First-principles data

compound, space group, functional, cell volume per atom [Å3/atom]
La2PtSi, "Amm2, orthorhombic", r²SCAN, 26